[HSE06] (100) AgLuTe2 surface [P-421m], film thickness 3.4 Å: calculated bandgap = 1.65 eV